Relaxed structures from a DFT study of these cases:
- an O vacancy with 2 N in place of 2 O beside it near the interface of amorphous Al2O3 on amorphous InGaZnO4
- an O vacancy near the interface of amorphous Al2O3 on amorphous InGaZnO4

They can include metastable forms and reference structures, such as a clean host or a free molecule. Learned potentials proposed many of the starting structures, and made any amorphous part.

A periodic cell (Al52Ga20In20N2O155Zn20, charge +5, net moment 1 μB), relaxed in r2SCAN:
269
Lattice="11 0 0 0 11 0 0 0 25.6374" pbc="T T T"
O 7.664 9.462 0.072
O 1.1 7.199 0.423
In 2.757 3.925 0.529
Zn 7.006 0.195 0.581
Zn 3.72 0.513 0.635
Ga 8.075 3.53 0.774
O 6.429 7.314 0.916
In 3.16 7.513 1.032
O 3.986 5.539 1.082
Ga 5.83 5.546 1.103
O 6.137 3.101 1.25
O 8.975 5.1 1.327
O 3.186 9.651 1.36
In 10.815 6.087 1.505
O 0.295 0.745 1.584
O 3.078 2.165 1.608
Zn 10.942 2.84 1.694
O 9.098 2.414 1.855
In 7.789 8.605 1.988
O 5.501 0.217 2.123
O 1.029 4.386 2.067
Zn 1.589 10.327 2.082
O 8.459 10.551 2.512
Ga 5.766 1.964 2.612
O 9.41 7.422 2.685
Ga 10.122 0.158 2.945
O 4.186 7.607 2.936
O 6.34 5.457 2.953
Zn 8.378 5.644 3.236
In 4.313 9.726 3.248
Ga 2.778 1.974 3.417
O 0.979 6.693 3.42
O 0.28 9.682 3.429
O 6.383 9.038 3.643
O 2.693 0.157 3.696
Zn 8.796 2.674 3.772
O 7.062 1.884 3.926
O 4.519 2.545 3.881
Ga 1.37 4.806 3.904
Ga 10.679 7.971 3.957
Zn 4.996 4.512 4.069
O 1.519 2.926 4.313
Zn 2.841 7.078 4.253
O 10.057 1.238 4.428
O 9.385 4.385 4.365
In 5.93 7.128 4.387
In 7.359 10.808 4.351
O 3.189 5.144 4.465
O 3.05 8.825 5.033
Zn 1.582 10.097 5.006
O 7.836 6.705 5.125
Ga 5.545 2.225 5.568
O 6.135 3.999 5.601
O 8.725 9.961 5.625
Zn 10.986 3.069 5.689
O 10.655 8.049 5.739
O 6.031 0.466 5.809
O 0.867 4.968 5.776
In 8.292 4.792 6.106
O 4.924 6.776 6.158
In 2.705 4.028 6.393
In 9.799 0.524 6.504
O 3.924 2.246 6.555
O 9.363 2.653 6.728
In 8.682 8.125 6.715
O 0.852 10.716 6.698
Zn 0.3 6.516 6.784
In 3.801 8.296 6.998
Zn 2.554 0.915 7.237
O 1.276 2.597 7.2
O 9.453 6.202 7.428
O 3.978 10.363 7.403
Zn 5.605 5.389 7.471
O 1.738 7.692 7.604
In 6.284 10.769 7.746
O 6.965 8.751 7.801
O 7.35 4.464 7.919
Ga 0.797 9.294 7.938
O 3.946 4.466 7.973
O 8.387 0.409 8.112
O 6.022 1.855 8.489
In 8.051 2.547 8.5
Ga 4.351 2.704 8.531
O 10.074 8.984 8.555
In 0.32 3.087 9.004
Zn 8.542 5.507 9.099
O 4.158 8.318 9.112
O 3.247 1.212 9.161
O 5.872 6.123 9.318
Ga 3.805 10.201 9.321
O 10.913 1.07 9.404
O 1.876 9.753 9.412
O 9.445 3.77 9.601
Zn 2.259 7.591 9.62
In 6.282 8.139 9.702
O 5.646 10.435 9.838
O 1.845 3.921 10.037
In 9.297 10.954 9.997
Ga 10.009 7.898 10.132
Zn 1.557 0.493 10.185
O 8.328 7.084 10.229
O 4.646 3.393 10.348
O 0.511 6.913 10.368
Zn 6.046 1.354 10.516
Ga 4.74 5.269 10.462
O 8.012 1.55 10.554
O 3.233 6.417 10.825
Ga 3.005 2.957 11.198
O 9.806 9.399 11.261
In 1.366 5.372 11.617
O 2.168 1.42 11.696
In 9.148 2.88 11.727
O 3.448 9.425 11.791
Zn 7.573 6.334 11.996
Ga 4.27 7.551 11.999
O 5.946 8.518 11.963
O 10.93 3.825 12.131
O 5.479 5.968 12.083
O 5.241 1.291 12.246
O 8.133 4.581 12.401
Zn 5.077 10.382 12.385
O 2.973 4.204 12.512
O 10.173 1.173 12.723
Ga 0.986 1.352 13.075
Ga 9.872 8.961 13.067
O 8.372 7.784 13.212
Ga 2.346 9.198 13.289
O 0.627 8.303 13.372
Zn 4.412 4.903 13.482
O 3.283 7.44 13.522
Ga 6.006 2.09 13.679
O 0.846 5.593 13.73
O 7.874 2.264 13.761
Ga 6.772 8.497 13.762
Al 0.035 4.068 13.876
O 1.563 10.817 13.89
O 5.937 3.881 14.084
Al 7.808 4.134 14.08
O 6.329 10.249 14.052
O 0.994 2.668 14.334
O 9.557 9.99 14.536
Al 0.791 7.042 14.639
In 9.389 1.114 14.758
O 9.538 3.997 14.844
O 7.527 5.644 15.062
O 3.201 9.332 15.098
O 5.806 7.68 15.23
O 4.193 5.778 15.334
Al 3.736 7.603 15.313
O 5.397 1.508 15.368
O 10.316 7.299 15.549
Al 2.01 10.527 15.606
Al 6.276 0 15.652
O 3.118 3.471 15.802
Al 5.889 5.75 15.835
O 2.064 6.88 15.836
Al 8.773 6.538 15.99
Al 9.908 9.031 15.992
Al 1.432 2.61 16.088
Al 2.562 5.126 16.089
O 7.928 0.383 16.193
O 2.264 1.081 16.292
O 8.282 8.281 16.333
O 0.536 9.741 16.329
O 10.575 1.98 16.442
Al 4.668 2.846 16.362
O 0.767 4.348 16.442
Al 9.903 3.686 16.681
O 5.8 4.179 16.811
O 5.65 9.834 16.818
Al 6.604 8.264 16.898
O 8.165 2.958 17.177
O 9.034 5.273 17.236
O 4.064 7.748 17.3
O 6.718 6.44 17.395
Al 7.358 4.456 17.619
Al 8.026 1.306 17.688
O 2.806 10.264 17.711
Al 4.26 9.4 17.796
O 4.328 2.018 17.875
O 2.708 5.28 17.871
Al 1.039 9.689 18.024
Al 2.695 1.141 18.11
O 1.589 2.615 18.127
Al 2.754 6.968 18.214
Al 1.204 4.407 18.438
O 6.574 0.735 18.543
O 10.256 9.17 18.526
O 10.353 3.59 18.62
O 1.453 8.078 18.567
O 9.391 0.937 18.744
Al 10.968 1.885 18.728
O 6.856 8.578 18.689
O 0.922 0.265 18.846
O 0.212 5.852 18.889
Al 7.305 6.869 19.122
Al 9.555 5.171 19.232
Al 10.772 7.54 19.249
Al 5.17 1.665 19.388
O 7.594 4.812 19.373
O 9.033 6.952 19.404
Al 6.502 10.179 19.508
O 4.717 9.436 19.601
Al 9.545 10.399 19.571
O 3.404 1.018 19.882
O 3.284 6.943 19.996
O 5.925 6.421 20.221
O 2 4.346 20.28
O 6.003 2.904 20.435
O 8.025 10.258 20.394
O 0.551 1.912 20.564
Al 1.108 0.181 20.687
Al 5.081 7.907 20.689
O 5.664 0.419 20.769
Al 6.224 4.704 20.76
O 2.286 9.788 20.754
Al 3.927 10.623 20.874
Al 3.093 5.487 21.03
O 0.427 7.528 20.958
O 10.509 10.46 21.008
O 9.815 5.04 21.097
Al 2.181 8.029 21.098
Al 1.481 3.086 21.384
O 6.356 8.665 21.638
Al 6.619 1.683 21.749
O 4.495 4.692 21.74
Al 0.286 5.881 21.82
O 3.848 8.206 21.966
Al 7.627 9.727 22.008
O 8.317 2.291 22.078
Al 8.854 4.016 22.129
O 7.292 4.889 22.274
O 2.077 6.296 22.297
O 2.768 2.458 22.51
O 0.614 4.098 22.511
O 1.151 0.199 22.575
O 3.988 10.979 22.715
O 9.13 9.251 22.814
Al 10.497 10.525 22.767
O 7.021 0.156 22.928
Al 4.234 3.384 22.932
O 5.739 2.475 23.095
Al 2.568 0.836 23.299
O 10.847 6.638 23.483
Al 4.4 7.936 23.581
Al 9.598 7.834 23.735
Al 5.448 10.862 23.722
Al 8.787 1.951 23.797
O 9.426 3.704 23.843
Al 7.005 5.723 23.809
O 10.055 0.749 24.048
O 5.654 6.79 23.98
Al 0.194 3.88 24.177
O 8.11 7.102 24.237
Al 1.535 6.6 24.297
O 5.37 9.221 24.353
O 3.008 7.563 24.538
N 10.827 9.179 24.543
O 4.202 3.481 24.701
O 1.437 4.927 24.866
O 2.183 0.661 24.981
Al 5.84 2.697 24.997
Al 6.689 8.12 24.972
O 7.656 2.053 25.146
O 5.325 0.887 25.17
O 6.781 4.63 25.21
Al 0.45 0.88 25.374
O 0.402 2.643 25.384
N 0.149 9.772 25.489

A periodic cell (Al52Ga20In20N2O155Zn20, charge +6), relaxed in r2SCAN:
269
Lattice="11 0 0 0 11 0 0 0 25.6374" pbc="T T T"
O 7.58 9.418 0.072
In 2.732 3.925 0.524
O 1.117 7.189 0.453
N 10.633 9.178 0.49
Zn 3.699 0.504 0.641
Zn 6.965 0.153 0.652
Ga 8.077 3.508 0.786
O 6.391 7.261 0.89
In 3.178 7.518 1.032
O 3.964 5.527 1.068
Ga 5.805 5.489 1.1
O 6.13 3.114 1.26
O 8.974 5.084 1.3
O 0.222 0.612 1.442
O 3.182 9.659 1.373
In 10.823 6.063 1.537
O 2.991 2.137 1.597
Zn 10.925 2.869 1.739
O 9.114 2.389 1.865
In 7.697 8.553 2.001
O 1.046 4.383 2.071
Zn 1.592 10.349 2.106
O 5.473 0.227 2.155
O 8.389 10.53 2.441
Ga 5.759 1.977 2.629
O 9.38 7.422 2.661
Ga 10.062 0.123 2.874
O 6.32 5.451 2.95
O 4.163 7.599 2.943
Zn 8.349 5.64 3.221
In 4.276 9.725 3.283
Ga 2.75 1.983 3.43
O 0.934 6.674 3.439
O 0.245 9.675 3.406
O 2.65 0.165 3.705
O 6.344 9.03 3.65
Zn 8.819 2.67 3.811
O 7.069 1.895 3.915
O 4.492 2.552 3.874
Ga 1.344 4.795 3.936
Ga 10.636 7.97 3.956
Zn 4.971 4.516 4.081
O 1.443 2.911 4.293
O 9.392 4.411 4.33
Zn 2.81 7.073 4.256
In 7.33 10.815 4.326
O 10.031 1.181 4.36
In 5.905 7.116 4.404
O 3.164 5.137 4.482
O 3.022 8.828 5.026
Zn 1.532 10.085 5.009
O 7.824 6.708 5.108
Ga 5.526 2.237 5.584
O 6.126 4.005 5.592
O 8.695 9.943 5.579
O 10.649 8.068 5.735
O 6.006 0.472 5.788
Zn 0.014 3.087 5.771
O 0.869 4.975 5.811
In 8.302 4.798 6.087
O 4.897 6.769 6.166
In 9.781 0.507 6.442
In 2.714 4.075 6.457
O 3.91 2.275 6.562
O 9.329 2.639 6.638
In 8.671 8.128 6.708
O 0.835 10.733 6.7
Zn 0.295 6.542 6.799
In 3.791 8.31 6.999
Zn 2.555 0.93 7.251
O 1.291 2.625 7.251
O 9.446 6.214 7.412
O 3.974 10.373 7.396
Zn 5.629 5.4 7.476
O 1.732 7.712 7.604
In 6.29 10.777 7.729
O 6.964 8.758 7.787
O 7.368 4.46 7.9
O 3.982 4.479 8.012
Ga 0.797 9.318 7.954
O 8.409 0.412 8.077
O 6.042 1.86 8.468
In 8.078 2.544 8.478
Ga 4.372 2.705 8.554
O 10.078 9 8.573
In 0.358 3.092 9.087
Zn 8.543 5.513 9.092
O 4.171 8.324 9.105
O 3.271 1.214 9.168
O 5.912 6.134 9.314
Ga 3.823 10.207 9.321
O 10.938 1.08 9.448
O 1.891 9.76 9.416
O 9.458 3.772 9.581
Zn 2.276 7.602 9.627
In 6.3 8.153 9.701
O 5.67 10.439 9.821
In 9.318 10.937 9.967
O 1.905 3.943 10.053
Zn 1.586 0.488 10.211
O 8.349 7.089 10.229
Ga 10.029 7.901 10.153
O 4.687 3.397 10.364
Ga 4.77 5.277 10.45
O 0.534 6.916 10.369
Zn 6.079 1.346 10.512
O 8.039 1.542 10.53
O 3.262 6.421 10.82
Ga 3.051 2.968 11.227
O 9.823 9.407 11.272
In 1.399 5.385 11.627
O 2.195 1.438 11.703
In 9.158 2.871 11.725
O 3.469 9.43 11.774
Zn 7.603 6.337 11.995
Ga 4.297 7.555 11.992
O 5.968 8.529 11.956
O 10.956 3.812 12.113
O 5.509 5.976 12.076
O 5.256 1.297 12.237
O 8.166 4.584 12.403
Zn 5.088 10.389 12.389
O 2.991 4.212 12.541
O 10.187 1.178 12.736
Ga 1 1.364 13.069
Ga 9.892 8.977 13.081
O 8.398 7.789 13.221
Ga 2.365 9.197 13.271
O 0.648 8.308 13.369
Zn 4.444 4.921 13.476
O 3.303 7.444 13.512
Ga 6.019 2.097 13.67
O 0.845 5.598 13.727
O 7.887 2.265 13.75
Ga 6.794 8.503 13.754
Al 0.046 4.066 13.861
O 1.59 10.822 13.862
O 6.344 10.253 14.044
O 5.958 3.887 14.086
Al 7.827 4.133 14.079
O 0.992 2.666 14.345
Al 0.81 7.049 14.637
O 9.587 9.997 14.561
In 9.404 1.121 14.758
O 9.558 3.983 14.844
O 7.551 5.643 15.067
O 3.238 9.346 15.082
O 5.83 7.686 15.226
O 4.212 5.789 15.329
Al 3.759 7.614 15.303
O 5.407 1.514 15.359
Al 6.286 0.006 15.638
O 10.346 7.307 15.562
Al 2.043 10.542 15.568
O 3.137 3.481 15.796
Al 5.907 5.759 15.827
O 2.088 6.892 15.832
Al 8.798 6.551 15.979
Al 9.943 9.036 16.021
Al 1.464 2.624 16.087
Al 2.584 5.138 16.083
O 7.933 0.404 16.181
O 2.291 1.085 16.28
O 8.305 8.286 16.331
O 0.593 9.736 16.302
Al 4.689 2.858 16.352
O 0.786 4.362 16.443
O 10.61 1.99 16.495
Al 9.928 3.709 16.677
O 5.816 4.19 16.807
O 5.683 9.842 16.822
Al 6.63 8.269 16.89
O 8.186 2.979 17.165
O 9.058 5.292 17.236
O 4.088 7.755 17.3
O 6.733 6.447 17.395
Al 7.377 4.476 17.602
Al 8.026 1.33 17.668
O 2.855 10.278 17.726
Al 4.297 9.401 17.799
O 4.353 2.029 17.87
O 2.727 5.286 17.867
Al 1.092 9.696 17.989
Al 2.724 1.152 18.09
O 1.624 2.63 18.117
Al 2.779 6.973 18.207
Al 1.223 4.415 18.431
O 10.267 9.167 18.447
O 6.592 0.749 18.548
Al 10.971 1.887 18.63
O 10.372 3.604 18.621
O 1.482 8.093 18.58
O 9.39 0.939 18.71
O 6.888 8.587 18.69
O 0.941 0.28 18.787
O 0.231 5.862 18.895
Al 7.324 6.872 19.114
Al 9.57 5.181 19.226
Al 10.788 7.55 19.223
Al 5.186 1.672 19.383
O 7.609 4.819 19.364
O 9.051 6.965 19.407
Al 6.532 10.194 19.492
Al 9.543 10.391 19.496
O 4.762 9.436 19.615
O 3.425 1.026 19.884
O 3.294 6.939 19.992
O 5.945 6.426 20.224
O 2.002 4.366 20.287
O 6.022 2.9 20.437
O 8.055 10.244 20.397
O 0.565 1.917 20.537
Al 1.148 0.206 20.607
Al 6.235 4.698 20.736
Al 5.137 7.921 20.709
O 2.306 9.809 20.722
O 5.692 0.414 20.778
O 0.436 7.55 20.942
O 10.533 10.485 20.909
Al 3.952 10.624 20.868
Al 3.105 5.497 21.037
Al 2.195 8.051 21.041
O 9.809 5.068 21.113
Al 1.475 3.095 21.37
Al 6.63 1.685 21.75
O 4.498 4.679 21.743
O 6.425 8.621 21.7
Al 0.308 5.903 21.79
O 3.862 8.241 21.935
Al 7.665 9.735 22.019
O 8.343 2.264 22.094
Al 8.861 4.009 22.128
O 7.28 4.853 22.26
O 2.083 6.316 22.304
O 1.147 0.187 22.533
O 2.745 2.447 22.516
O 0.612 4.121 22.501
Al 10.475 10.674 22.625
O 3.999 10.984 22.713
O 9.253 9.317 22.842
Al 4.225 3.364 22.928
O 7.052 0.146 22.951
O 5.736 2.454 23.1
Al 2.561 0.813 23.279
O 10.85 6.735 23.48
Al 9.474 7.772 23.616
Al 4.352 7.957 23.563
Al 5.458 10.866 23.731
Al 8.781 1.943 23.824
O 9.437 3.687 23.844
Al 6.898 5.688 23.768
O 5.554 6.761 23.975
O 10.089 0.716 24.079
O 8 7.085 24.128
Al 0.196 3.928 24.167
Al 1.538 6.638 24.289
O 5.335 9.219 24.341
O 2.963 7.647 24.537
O 4.178 3.447 24.701
O 1.436 4.97 24.848
O 2.116 0.577 24.95
Al 5.834 2.694 25.003
Al 6.612 8.087 24.954
O 5.316 0.879 25.188
O 7.657 2.043 25.166
O 6.742 4.598 25.176
Al 0.456 1.002 25.343
N 10.052 8.771 25.296
O 0.428 2.724 25.407

A periodic cell (Al52Ga20In20N2O155Zn20, charge +4, net moment 2 μB), relaxed in r2SCAN:
269
Lattice="11 0 0 0 11 0 0 0 25.6374" pbc="T T T"
O 7.539 9.419 0.089
In 2.653 3.891 0.52
Zn 6.979 0.201 0.618
Zn 3.641 0.463 0.718
Ga 8.102 3.571 0.67
O 1.035 7.444 0.745
O 6.109 7.299 0.861
In 3.749 7.529 1.002
Ga 5.817 5.346 1.105
O 3.967 5.439 1.145
O 6.077 3.189 1.212
O 8.945 5.165 1.244
Zn 1.242 9.314 1.436
O 3.187 9.575 1.425
O 0.314 0.797 1.547
In 10.841 5.99 1.553
O 3.12 2.175 1.655
Zn 10.97 2.751 1.68
O 9.085 2.482 1.77
In 7.713 8.591 1.985
O 5.5 0.253 2.148
O 1.013 4.306 2.143
O 8.491 10.531 2.429
Ga 5.711 2.027 2.58
O 9.321 7.411 2.689
Ga 10.219 0.065 2.821
O 6.347 5.47 2.943
O 4.231 7.594 3.066
Zn 8.354 5.619 3.19
O 0.33 9.544 3.252
In 4.23 9.767 3.328
Ga 2.769 1.95 3.45
O 0.868 6.598 3.502
O 6.362 9.077 3.628
Zn 8.858 2.65 3.705
O 7.069 1.946 3.841
O 4.518 2.612 3.891
O 2.852 0.221 3.97
Ga 1.325 4.747 3.977
Ga 10.599 7.937 3.959
Zn 4.966 4.568 4.078
Zn 2.744 7.059 4.204
In 7.38 10.87 4.247
O 10.032 1.13 4.322
O 9.379 4.391 4.313
O 1.518 2.887 4.4
In 5.934 7.161 4.416
O 3.151 5.144 4.51
Zn 1.535 10.104 4.881
O 2.944 8.764 5.049
O 7.829 6.709 5.14
Ga 5.564 2.265 5.535
O 6.14 4.045 5.595
O 8.665 9.927 5.564
O 10.638 8.073 5.739
O 6.133 0.54 5.789
Zn 0.036 3.038 5.793
O 0.857 4.933 5.86
In 8.298 4.778 6.068
O 4.949 6.782 6.191
In 9.778 0.478 6.393
In 2.733 4.035 6.438
O 3.974 2.265 6.579
O 9.35 2.614 6.639
O 0.838 10.708 6.635
In 8.661 8.113 6.69
Zn 0.29 6.526 6.786
In 3.761 8.278 6.971
Zn 2.599 0.899 7.172
O 1.33 2.576 7.268
O 4.024 10.355 7.335
O 9.447 6.204 7.414
Zn 5.638 5.384 7.464
O 1.716 7.686 7.614
In 6.325 10.772 7.698
O 6.994 8.76 7.807
O 7.382 4.438 7.902
Ga 0.798 9.311 7.898
O 3.986 4.468 8.013
O 8.44 0.403 8.067
O 6.065 1.84 8.509
In 8.098 2.525 8.472
Ga 4.394 2.689 8.545
O 10.092 9.005 8.573
O 3.292 1.181 9.143
In 0.376 3.069 9.075
Zn 8.555 5.497 9.081
O 4.162 8.324 9.084
Ga 3.843 10.217 9.247
O 5.909 6.125 9.315
O 1.906 9.761 9.363
O 10.965 1.075 9.502
O 9.476 3.754 9.577
Zn 2.268 7.622 9.625
In 6.284 8.148 9.69
O 5.678 10.415 9.802
In 9.343 10.913 9.94
O 1.901 3.93 10.066
Ga 10.028 7.888 10.134
Zn 1.629 0.469 10.211
O 8.352 7.071 10.224
O 4.677 3.394 10.364
Ga 4.755 5.274 10.441
O 0.535 6.917 10.38
Zn 6.103 1.308 10.51
O 8.064 1.511 10.533
O 3.253 6.429 10.817
Ga 3.054 2.963 11.236
O 9.824 9.388 11.263
In 1.396 5.382 11.627
O 2.214 1.423 11.721
In 9.169 2.856 11.718
O 3.439 9.423 11.812
Zn 7.587 6.322 11.98
Ga 4.277 7.556 12.002
O 5.945 8.531 11.96
O 10.943 3.832 12.113
O 5.497 5.976 12.071
O 5.268 1.286 12.231
O 8.147 4.565 12.385
Zn 5.066 10.383 12.393
O 2.996 4.22 12.539
O 10.2 1.188 12.752
Ga 1.013 1.354 13.091
Ga 9.876 8.954 13.063
O 8.374 7.778 13.203
Ga 2.346 9.198 13.311
O 0.633 8.301 13.386
Zn 4.442 4.928 13.486
O 3.296 7.428 13.53
Ga 6.019 2.089 13.671
O 0.847 5.597 13.729
O 7.885 2.259 13.756
Ga 6.777 8.498 13.755
Al 0.041 4.067 13.862
O 1.561 10.816 13.917
O 6.337 10.252 14.05
O 5.953 3.88 14.074
Al 7.821 4.133 14.07
O 1.029 2.693 14.326
O 9.553 9.985 14.527
Al 0.793 7.037 14.65
In 9.398 1.113 14.764
O 9.547 4.006 14.835
O 7.532 5.646 15.053
O 3.192 9.326 15.104
O 5.815 7.682 15.223
O 4.205 5.777 15.347
Al 3.75 7.602 15.317
O 5.407 1.511 15.362
O 10.315 7.298 15.553
Al 2.007 10.521 15.642
Al 6.289 0.005 15.65
O 3.128 3.471 15.815
Al 5.902 5.75 15.845
O 2.07 6.877 15.845
Al 8.772 6.535 15.994
Al 9.902 9.033 15.983
Al 1.429 2.613 16.09
Al 2.569 5.121 16.097
O 7.939 0.376 16.201
O 2.266 1.088 16.295
O 8.284 8.281 16.334
O 10.577 1.988 16.404
Al 4.678 2.844 16.367
O 0.773 4.353 16.449
O 0.513 9.751 16.356
Al 9.908 3.684 16.68
O 5.817 4.175 16.813
O 5.645 9.839 16.799
Al 6.604 8.275 16.899
O 8.174 2.942 17.181
O 9.034 5.266 17.231
O 4.067 7.767 17.276
O 6.723 6.447 17.395
Al 7.375 4.44 17.629
Al 8.03 1.291 17.707
O 2.78 10.262 17.691
Al 4.253 9.422 17.781
O 4.332 2.014 17.875
O 2.71 5.292 17.876
Al 2.689 1.148 18.119
O 1.578 2.613 18.127
Al 1.014 9.7 18.06
Al 2.748 6.992 18.179
Al 1.208 4.411 18.451
O 6.572 0.716 18.55
O 10.353 3.594 18.625
O 1.438 8.078 18.571
O 10.248 9.184 18.576
O 6.86 8.586 18.686
O 9.406 0.95 18.759
Al 10.976 1.902 18.787
O 0.918 0.278 18.885
O 0.214 5.857 18.907
Al 7.305 6.879 19.124
Al 9.568 5.165 19.27
Al 10.756 7.547 19.275
Al 5.171 1.651 19.392
O 7.606 4.796 19.38
O 9.027 6.936 19.418
O 4.695 9.453 19.57
Al 6.493 10.16 19.555
Al 9.559 10.424 19.622
O 3.404 1.01 19.872
O 3.34 6.981 19.935
O 2.013 4.306 20.246
O 5.939 6.426 20.221
O 5.998 2.901 20.435
O 8.027 10.314 20.41
O 0.535 1.945 20.603
Al 5.043 7.905 20.646
Al 1.095 0.198 20.737
Al 6.224 4.702 20.75
O 5.648 0.424 20.774
O 2.261 9.788 20.754
Al 3.098 5.493 20.932
Al 3.907 10.611 20.875
O 0.358 7.585 20.98
O 9.868 5.011 21.139
Al 2.151 8.012 21.094
O 10.506 10.475 21.069
Al 1.464 3.129 21.425
O 6.337 8.733 21.526
O 4.491 4.71 21.696
Al 6.586 1.686 21.768
Al 0.309 5.952 21.895
O 3.834 8.247 21.942
Al 7.604 9.762 22.01
O 8.287 2.299 22.099
Al 8.852 4.015 22.148
O 2.096 6.358 22.115
O 7.302 4.904 22.257
O 2.777 2.475 22.488
O 1.163 0.24 22.596
O 0.721 4.19 22.614
O 3.978 10.992 22.702
O 9.072 9.292 22.836
Al 10.535 10.475 22.848
Al 4.211 3.431 22.913
O 6.964 0.16 22.955
O 5.704 2.508 23.098
Al 2.584 0.872 23.304
O 10.798 6.67 23.54
Al 4.292 7.892 23.555
Al 5.394 10.844 23.749
Al 8.777 1.93 23.802
Al 6.992 5.755 23.769
Al 9.58 7.935 23.804
O 9.433 3.694 23.867
O 5.603 6.783 23.884
O 10.065 0.776 24.059
Al 0.177 3.984 24.243
O 8.061 7.146 24.252
O 5.264 9.186 24.342
N 0.029 9.099 24.424
O 2.96 7.52 24.625
O 4.142 3.523 24.688
Al 1.291 6.912 24.659
Al 6.596 8.1 24.939
O 2.246 0.685 24.984
Al 5.78 2.675 24.976
O 7.609 2.057 25.127
O 5.278 0.88 25.189
O 6.789 4.648 25.155
O 1.157 5.175 25.152
O 0.58 2.684 25.344
Al 0.493 0.858 25.374
N 0.241 9.855 25.407
